DFT results

a-SiO2 (1 OH per 6 Si, Si36O75H6 supercell), reaction Si-OH + H2O → Si-OH + H2O of one molecule with one Si-OH bond, one typical bond, r(Si–O) = 1.61 Å, CN(attacked Si) = 4 O, CN(leaving O) = 1 H + 1 Si, θ at O = 127° relative to the bond | PBE0-D3(BJ) on r2SCAN+rVV10 geometries (remark: the glass is a bond-switching model) | computed E_LUMO − E_HOMO at Γ for the starting cell without the molecule: 8.20 eV | computed supercell band gap at Γ with the unreacted molecule nearby: 7.59 eV | computed zone-centre energy gap of the cell at the reaction's saddle point: 7.62 eV | computed cell bandgap at the Γ point after the reaction: 8.20 eV
transfer of the cyclo[CCHCHCHCH] ligand from adsorbed Ni(cyclo[CCHCHCHCH])(CH2CHCH2) to the Al/Ni-terminated NiAl(110) surface to leave adsorbed Ni(CH2CHCH2) | r2SCAN+rVV10//rev-vdW-DF2 (remark: the same calculation in rev-vdW-DF2 missed its lab check) | activation energy (Ea) relative to the adsorbed reactant state: 0.81 eV
Ce-doped Pbcn HfO2 (6.25 cat.% Ce), -2% biaxial strain relative to the polar phase's (001) plane, lowest-energy orientation for this phase, one Hf30Ce2O64 SQS cell | HSE06 on r2SCAN+rVV10 geometries (remark: not checked against measurements) | offset of the highest occupied level from that of the polar Pca2_1 film, aligned at the anions: -0.34 eV | ΔEC relative to the polar Pca21 film (aligned at the anions): -0.24 eV
amorphous Si28B24N54C8H10 cell representing SiBCN with 8 at.% H, reaction B-C + HF → B-F + H-C of one molecule with one B-C bond, at one 1.55 Å bond picked for a low transition state, with the attacked B bonded to 2 N and 1 C, and the leaving C to 3 B and 1 Si at angles of 93°, 99° and 105° to the bond, before the molecule comes | r2SCAN+rVV10 (remark: the glass is a bond-switching model) | atoms-in-molecules (AIM) charge on the B undergoing attack: 2.17 e | Bader charge q(C) of the leaving atom: -2.58 e
amorphous SiO2 with 4.1 OH/nm², reaction O-H* + HfCp(NMe2)3 → O-Hf(C5H5)(NMe2)2* + HNMe2 (HfCp(NMe2)3 = (cyclopentadienyl)tris(dimethylamido)hafnium) at a full inhibitor layer of 1,2,4-triazole (bound by triazole + OH* → C2H2N3* + H2O; 3.4 per nm²), lateral cell area: 1.45 nm² | r2SCAN+rVV10 (remark: not checked against measurements; one patch of a glass that a learned potential made; the slab has a lower form) | overall reaction energy, separated reactants to separated products: -0.09 eV
the aqueous conversion of [HfF2(OH)3(H2O)]⁻ (octahedral, singlet) to [HfF2(OH)3(H2O)2]⁻ (pentagonal bipyramidal, singlet), balanced by liquid water | r2SCAN-D4/SMD//B3LYP-D4 with no outer waters (remark: not checked against measurements) | ΔG°(25 °C): 26.2 kJ/mol
F⁺ elimination from ClOF⁺ in vacuum to yield ClO | ωB97M-V//ωB97X-D3(BJ) (remark: not checked against measurements) | reaction energy for dissociation at 0 K: 8.32 eV
(110) face of silicon with one hydrogen atom chemisorbed on each outermost atom, band of the Si-H stretch of SiH bonded to three Si (4 modes per cell) at the reacting site after the step Si-H* + MoO2Cl2 → Si-MoO2Cl* + HCl, lateral cell size 1.3 nm² | rev-vdW-DF2 (remark: the product may have lower forms) | average interatomic distance in the bonds that stretch: 1.503 Å
Si–O bond cleavage in Si(OSiH3)2(OH)-OSiH3 (a cluster model of SiO2) by NH2O⁻ in aqueous solution, extra explicit waters: 3, etchant: 1 M, mechanism: associative | ωB97M-V/SMD//B3LYP-D4 (remark: this method missed its lab check) | ΔE_elec of the adduct intermediate Int3 vs. separated reactants: -96.7 kJ/mol | relative electronic energy of TS4 (Si–O bond breaking, separated reactants set to zero): -51.9 kJ/mol | product complex (PC) electronic energy relative to infinitely separated reactants: -80.8 kJ/mol
HS2O3⁻(aq), singlet, protonated at S; ligand, in any protonation state: thiosulfate | B3LYP-D4/C-PCM with no outer waters | harmonic frequency of the highest-energy normal mode: 2642 1/cm
Ru(0001) with adsorbed CCHCHCHCHC | r2SCAN+rVV10//rev-vdW-DF2 (remark: the same calculation in rev-vdW-DF2 missed its lab check) | formation energy w.r.t. CH4(g) + H2(g): 5.47 eV
clean Mo(110), reaction MoO2Cl2 → MoO2Cl* + Cl* at a full inhibitor layer of acetic acid (bound by AcOH → C2H3O* + O* + ½ H2; 3.9 per nm²), less one molecule per cell,, 10 Pa gas pressure, 1.54 nm² cell | transition-state theory on rev-vdW-DF2//r2SCAN+rVV10 (remark: not checked against measurements; with estimated vibrations) | log10(k/s⁻¹) from the adsorbed state at 400 °C: 9.6
amorphous InGaZnO4 with a low mass density of 5.24 g cm⁻³, In atom (bonded to 5 O and 1 H; to 6 O without the defect; 2.14 Å from the defect) at an O vacancy holding two H (charge 0; as two H on metals; the missing O was bonded to 2 In and 2 Zn; nearest metals In at 1.9 Å, In at 2.2 Å, Zn at 2.3 Å, Zn at 2.3 Å and Ga at 3.4 Å) | DFT (r2SCAN) (remark: such values missed their lab check, which had only other elements; a learned potential made the glass) | ¹¹⁵In nuclear quadrupole coupling constant (C_Q): -242 MHz | asymmetry parameter η of the electric field gradient tensor: 0.79
tetragonal WSi2 (tungsten silicide) [I4/mmm], point defect Mg_{i} | PBEsol on r2SCAN geometries (remark: not checked against measurements; may not be converged with the cell's size; it pushes an atom of Si off its site) | heat of solution of Mg from bulk magnesium: 6.79 eV
OSG (SiCOH) with one methyl group per three Si atoms (modeled as Si30C10O55H30), reaction Si-CH3 + H2 → Si-H + CH4 of one molecule with one Si-CH3 bond, attack at the Si of one SiO3C1 unit, 1.83 Å bond taken as typical, leaving C attached to 3 H and 1 Si at 110°, 111° and 112° to this bond | transition-state theory on r2SCAN+rVV10 (remark: not checked against measurements; the glass is a bond-switching model; other bonds change too; no tunnelling or back reaction) | log10(A/s⁻¹) at 25 °C (ZPE term included in A): 10.3 | lg k at 400 °C (rate constant k in s⁻¹, reactant molecule already beside the bond): -11.6 | log₁₀ k_eff (effective rate per bond in s⁻¹, equilibrium with 1 bar gas, 400 °C): -16.0 | log10(A/s⁻¹) at 400 °C (ZPE term included in A): 10.4 | lg k at 900 °C (rate constant k in s⁻¹, reactant molecule already beside the bond): -2.4 | log₁₀ k_eff (effective rate per bond in s⁻¹, equilibrium with 1 bar gas, 900 °C): -6.4
layer of adsorbed CH3O on Mo/Si-terminated tetragonal MoSi2(110), simulation cell of 1.25 nm² in the surface plane | rev-vdW-DF2 (remark: not checked against measurements; the surface itself rearranges) | adlayer formation energy per adsorbate at 9.6 nm⁻², from CH4(g), H2O(g) and H2(g): 0.54 eV
gas-phase reaction Ge(iPrCp)2 → Ge(iPrCp) + iPrCp | a collision-limit estimate on CCSD(T)//PBE0-D3(BJ) (remark: not checked against measurements) | upper limit of log10 k∞ (k∞ in s⁻¹) at 200 °C: -8.7 | upper limit of log10 k∞ (k∞ in s⁻¹) at 300 °C: -3.4 | upper limit of log10 k∞ (k∞ in s⁻¹) at 400 °C: 0.3
loss of one F atom from adsorbed Al(CH3)F2 to the Al/Co-terminated CoAl(110) surface, leaving Al(CH3)F* and F* | harmonic transition-state theory on rev-vdW-DF2 (remark: this method missed its lab check on barriers) | log₁₀ of the forward rate constant kf (s⁻¹) at 200 °C: 7.0 | log₁₀ of the forward rate constant kf (s⁻¹) at 300 °C: 8.1 | log₁₀ of the forward rate constant kf (s⁻¹) at 400 °C: 8.9 | common logarithm of the rate constant of the back reaction in s⁻¹ per site, at 300 °C and unit coverages: 11.8 | common logarithm of the reaction probability per molecule striking the surface from the gas at 300 °C: 0.0
gas-phase dissociation InMe2(OSiMe3) → InMe2 + OSiMe3 | ωB97M-V//ωB97X-D3(BJ) (remark: not checked against measurements) | bond dissociation energy D_0: 4.21 eV
CHNH2* -> CHNH* + H* on RhSi(011) with the MnP structure, Si-terminated, in the b < a < c setting | RPBE//rev-vdW-DF2 (remark: the barrier may be too low, as DFT didn't follow the whole path) | activation energy (Ea) relative to the adsorbed reactant state: 0.76 eV
gas-phase protolysis Ni(CH2CHCH2)Cp + HCOOH → Ni(CH2CHCH2)(HCOO) + CpH | PBE0-D3(BJ)//ωB97X-D3(BJ) (remark: the same calculation in ωB97M-V missed its lab check on transition metals' reaction enthalpies) | enthalpy change from reactants to products at 298 K: 33.8 kJ/mol
α-Al2O3, point defect Si_{Al}, defect charge -1, conc. 1E20 cm-3, w/o free-carrier scattering, directional avg. | HSE06 (partly with r2SCAN force constants) + T-matrix and Boltzmann transport (remark: the same calculation in r2SCAN missed its lab check on dopants that give free carriers) | lattice thermal conductivity κL at room temperature in the mass-only approximation for defect scattering: 37.3 W/m·K
sinoite (Si2N2O), V_{O}-N_{O} associate, charge +2, spin 1/2, about Cs symmetry, nucleus: Si with 4 N at 1.68 to 1.75 Å, 1.68 Å from the atom with the most spin, mean of 2 alike | r2SCAN on HSE06 geometries | atomic spin population (Voronoi partitioning): -0.004 electrons
cubic Co [Fm-3m], freestanding 1.73-nm-thick (100)-oriented thin film, number of atomic layers N = 10 | r2SCAN on rescaled PBEsol geometries (remark: not checked against measurements) | per-atom excess energy E_exc vs. bulk (0 K): 0.188 eV per atom | (E − E_bulk)/A at 0 K (A the nominal surface area): 2.44 J/m^2